Calculated properties

At the MS-B86bl level, a (111)-cut slab of Ru3V (slab thickness of about 9 Å) shows a D(E) averaged from about 0.2 eV below to about 0.2 eV above EF of 0.954 states/eV per atom.